Calculated properties

r²SCANh run on Ag2ZnSiSe4 in I-4, No. 82 finished: computed VBM–CBM gap = 2.0 eV